When CeSb<sub>2</sub> (Cmce, #64) is calculated with r2SCAN+rVV10, the DOS(E<sub>F</sub>) is 0.57 per eV per atom.

We ran DFT (r2SCAN) on La<sub>2</sub>PtAu<sub>3</sub>Sn<sub>4</sub> (P-4m2, #115) and found that its DOS(E<sub>F</sub>) is 0.46 per eV per atom.

When Y16Mg3Ni4Al (R3m) is calculated with DFT (r2SCAN), the DOS(E<sub>F</sub>) is 1.03 per eV per atom.

When La<sub>4</sub>RhPt (C2/c, #15) is calculated with DFT (r2SCAN), the DOS(E<sub>F</sub>) is 1.01 per eV per atom.

When SrIn<sub>2</sub>As (Amm2, #38) is calculated with r2SCAN+rVV10, the DOS(E<sub>F</sub>) is 0.32 per eV per atom.

We ran DFT (r2SCAN) on Sr<sub>2</sub>Mg<sub>2</sub>Zn<sub>3</sub> (C2/m, #12) and found that its DOS(E<sub>F</sub>) is 0.44 per eV per atom.

When Ba<sub>6</sub>SbS<sub>2</sub>Cl<sub>3</sub> (C2/m, #12) is calculated with r2SCAN+rVV10, the DOS(E<sub>F</sub>) is 0.35 per eV per atom.

When Pd<sub>2</sub>Cu<sub>2</sub>Au<sub>5</sub> (P-1, #2) is calculated with DFT (r2SCAN), the DOS(E<sub>F</sub>) is 0.28 per eV per atom.

We ran DFT (r2SCAN) on Y<sub>2</sub>RuRhGe<sub>2</sub> (Pmc2<sub>1</sub>, #26) and found that its DOS(E<sub>F</sub>) is 0.47 per eV per atom.

We ran r2SCAN+rVV10 on CaEuTe2 (R-3m) and found that its DOS(E<sub>F</sub>) is 0.11 per eV per atom.

We ran DFT (r2SCAN) on CuCoCr<sub>4</sub>S<sub>8</sub> (F-43m, #216) and found that its DOS(E<sub>F</sub>) is 0.51 per eV per atom.

We ran DFT (r2SCAN) on LiCa<sub>2</sub>Pd<sub>3</sub> (R-3m, #166) and found that its DOS(E<sub>F</sub>) is 0.38 per eV per atom.

We ran DFT (r2SCAN) on Ti<sub>3</sub>MoRh<sub>2</sub> (P4/mmm, #123) and found that its DOS(E<sub>F</sub>) is 0.62 per eV per atom.

We ran DFT (r2SCAN) on MgGa<sub>2</sub>Al (Pnma, #62) and found that its DOS(E<sub>F</sub>) is 0.30 per eV per atom.

We ran DFT (r2SCAN) on FeSi-type CoSi and found that its DOS(E<sub>F</sub>) is 0.14 per eV per atom.

When MnFeSi<sub>2</sub> (P4/mmm, #123) is calculated with DFT (r2SCAN), the DOS(E<sub>F</sub>) is 0.41 per eV per atom.